| Compound | Space group | System | Theory | Remark | Result |
|---|---|---|---|---|---|
| Ga2Al4N3As3 | #156 | - | LDA | - | density of states within about 0.4 eV of the Fermi level 0.091 states/eV per atom |
| NaRaAgAs2 | #22 | - | r2SCAN | - | density of states within about 0.4 eV of the Fermi level 0.159 states/eV per atom; shear modulus (Hill average) 26.48 GPa; Young's modulus (Hill average) 66.39 GPa; Poisson's ratio (Hill average) 0.254; longitudinal speed of sound in a polycrystal 3.498 km/s; transverse speed of sound in a polycrystal 2.009 km/s |
| Ta6VFe | #139 | - | PBEsol | - | density of states within about 0.4 eV of the Fermi level 1.021 states/eV per atom |
| LaRh4Sn6 | #121 | - | rev-vdW-DF2 | - | density of states within about 0.4 eV of the Fermi level 0.448 states/eV per atom |
| Fe7Co5Pd2 | #123 | cobalt-site iridium (13-fold site), doped with 20% iridium | mBEEF | - | density of states within about 0.4 eV of the Fermi level 0.608 states/eV per atom; spin polarisation near the Fermi level -40.72 %; net spin moment of the cell 29.3 μB; largest spin moment on one atom 3.195 μB |
| T′-La2CuO4 | - | lanthanum-site yttrium, site fraction 1/10 | HSE06 | - | density of states within about 0.4 eV of the Fermi level 0.092 states/eV per atom |
| MgSc7Rh2Ag6 | #107 | - | r²SCAN+rVV10 | - | density of states within about 0.4 eV of the Fermi level 0.707 states/eV per atom; energy of mixing from Sc4RhAg3 and Mg4RhAg3 in the P4/mmm structure 5.614 meV/atom |
| MnPdTe | #160 | manganese-site magnesium, site fraction 1/8 | r2SCAN | - | density of states within about 0.4 eV of the Fermi level 0.078 states/eV per atom; spin polarisation near the Fermi level -1.62 %; net spin moment of the cell 4.988 μB; largest spin moment on one atom 4.300 μB |
| Mn4ZnN3 | #194 | - | PBEsol | - | density of states within about 0.4 eV of the Fermi level 0.608 states/eV per atom; spin polarisation near the Fermi level -20.54 %; shear modulus (Hill average) 120.3 GPa; Young's modulus (Hill average) 306.2 GPa; elastic constant C11 410.2 GPa; elastic constant C12 146.2 GPa |
| K2NaCdF6 | I4/m | Al substituting for Cd, 1 in 4 | HSE12s | - | density of states within about 0.4 eV of the Fermi level 0.392 states/eV per atom |
| TaPd6Te | #123 | palladium-site copper (next to 8 Pd and 4 Ta), site fraction 1/24 | r2SCAN | - | density of states within about 0.4 eV of the Fermi level 0.451 states/eV per atom |
| Fe5Co | P-3m1 | Zn substituting for Fe (site 2 of 5), 2.5% Zn | r2SCAN | doubtful: the cells may be in different spin or electronic states, so their differences needn't come from the stated change | density of states within about 0.4 eV of the Fermi level 1.002 states/eV per atom |